DFT results

## gas-phase dissociative ionization e⁻ + Al(MeCp)Me → AlMe + MeCp⁺ + 2 e⁻
B2GP-PLYP-D3(BJ)//ωB97X-D3(BJ) results
remark: not checked against measurements; a ground state's spin is unsure
thermochemical onset at 0 K: 9.83 eV

## gas-phase dissociative ionization e⁻ + SiMe(OEt)2 → Si(OEt)2⁺ + CH3 + 2 e⁻
r2SCAN-D4//ωB97X-D3(BJ) results
remark: not checked against measurements
thermochemical onset at 0 K: 9.81 eV

## the gas-phase dissociative electron attachment e⁻ + ZrCpF2 → ZrCpF + F⁻
PBE0-D3(BJ)//ωB97X-D3(BJ) results
remark: not checked against measurements
thermochemical onset at 0 K: 3.30 eV

## the gas-phase dissociative electron attachment e⁻ + Hguan → guan⁻ + H, parent molecule: N,N'-diisopropyl-N'',N''-dimethylguanidine, guan: the neutral radical of the N,N'-diisopropyl-2-dimethylamidoguanidinato ligand
ωB97M-V//ωB97X-D3(BJ) results
remark: not checked against measurements
thermochemical onset at 0 K: 2.11 eV

## the gas-phase dissociative ionization e⁻ + MnBr(CO)2 → Mn(CO)2 + Br⁺ + 2 e⁻
CCSD(T)//ωB97X-D3(BJ) results
remark: not checked against measurements; spin-contaminated
thermochemical onset at 0 K: 15.38 eV

## gas-phase EI fragmentation pathway Ni(CO)3 + e⁻ → [Ni(CO)2]⁺ + CO + 2e⁻
CCSD(T)//ωB97X-D3(BJ) results
remark: not checked against measurements; a large triples correction
thermochemical onset at 0 K: 9.31 eV

## the gas-phase dissociative ionization e⁻ + Al(MeCp) → Al⁺ + MeCp + 2 e⁻
CCSD(T)//ωB97X-D3(BJ) results
remark: not checked against measurements
thermochemical onset at 0 K: 9.91 eV

## the gas-phase dissociative electron attachment e⁻ + InH(OMe) → InH + OCH3⁻
PBE0-D3(BJ)//ωB97X-D3(BJ) results
remark: not checked against measurements
thermochemical onset at 0 K: 0.36 eV

## dissociative electron attachment to gas-phase SbH2 yielding SbH⁻ + H
r2SCAN-D4//ωB97X-D3(BJ) results
remark: not checked against measurements
thermochemical onset at 0 K: 1.37 eV

## gas-phase dissociative electron attachment e⁻ + B(tBu)Cl2 → B(tBu)Cl⁻ + Cl
PBE0-D3(BJ)//ωB97X-D3(BJ) results
remark: not checked against measurements
thermochemical onset at 0 K: 4.63 eV

## dissociative electron attachment to gas-phase WHCl yielding WCl⁻ + H
ωB97M-V//ωB97X-D3(BJ) results
remark: not checked against measurements
thermochemical onset at 0 K: 1.35 eV

## dissociative ionization of gaseous AsO by electron impact to form As⁺ + O + 2 e⁻
B2GP-PLYP-D3(BJ)//ωB97X-D3(BJ) results
remark: not checked against measurements; an atom's spin-orbit lowering may be too small
thermochemical onset at 0 K: 14.59 eV